SrNiPN (P4/nmm, #129) by DFT-r2SCAN → DOS(EF) 0.39 per eV per atom
Cs3CeHo2Te6 (C2/m, #12) by DFT-HSE06 (remark: 4f levels left out) → calculated bandgap 2.01 eV
Sr3InO (C2/c, #15) by r2SCAN+rVV10 → Re εr at 633 nm wavelength -2.2, imaginary permittivity ε″ at 633 nm 7.8
BaAuGa11 (C2/m, #12) by DFT-r2SCAN → Re εr at 633 nm wavelength -33, imaginary permittivity ε″ at 633 nm 34
RbGdNiO3 (Cmcm, #63) by r2SCAN+U → density of states effective mass for electrons 8.8 m0, effective conduction band density of states (300 K) 6.5e+20 cm⁻³, energy separation to the next conduction band of the same spin 0.00 eV, effective mass (holes) 5.0 m0, hole DOS mass mdh 9.5 m0, effective density of states for holes at T = 300 K 7.4e+20 cm⁻³
Hf6C5 (C2/m, #12) by DFT-r2SCAN → shear modulus G 166 GPa, Young modulus 394 GPa, ν 0.19, D_calc 12.5 g/cm3, incompressibility K 209 GPa, universal elastic anisotropy index 0.01
RbInAl2Cl8 (R-3, #148) by r2SCAN+rVV10 → number of electrons in occupied 4p states per Rb atom 6.0, Rb 4p-band center vs. VBM (occupied states) -9.26 eV, number of electrons in occupied 5s states per In atom 2.0, In 5s-band center vs. VBM (occupied states) -1.38 eV, number of electrons in occupied 5p states per In atom 0.6, number of electrons in occupied 3p states per Al atom 1.5
ThHfCo2H6 (R-3m, #166) by DFT-HSE06 → calculated bandgap 0.00 eV
La3Mg3Ni2 (C2/m, #12) by DFT-r2SCAN → hyperbolic window width 0.00 eV, mean imaginary part of the interband dielectric function from 800 to 2500 nm 38
ZrTaCr (Imma) by DFT-r2SCAN → elastic constant C44 55.1 GPa, elastic constant C55 36.0 GPa, elastic constant C66 46.4 GPa
Sc6In5Al (Cmmm, #65) by DFT-r2SCAN → logarithmic derivative of the magnetic moment with respect to volume 0.56, incompressibility K 73.5 GPa
Ni5CuGa3 (P63/mcm, #193) by DFT-r2SCAN → worst-axis resistivity scaling figure of merit ρ0 × λ 12.3 ×10⁻¹⁶ Ω m²